Y2Si3O3N4 (P-421m); PBEsol ΔSCF; ΔE_Stokes(Ce³⁺): 0.24 eV
Sr2P2O7 (C2/c); PBEsol ΔSCF; ΔE_Stokes(Ce³⁺): 0.34 eV